Computed values

* tetragonal GaNaO₄Sn in I-4, no. 82: MACE-MPA-0 (machine-learned potential) volume 16.7 Å³/atom
* Cu2MgSiS2Te2 in Fmm2: DFT (PBEsol) volume 22.2 Å³/atom